DFT results

formula; theory; interlayer distance at the interface [Å]
Pd (001) in contact with HfSiO4 (101) (zircon type); r2SCAN+rVV10; 2.11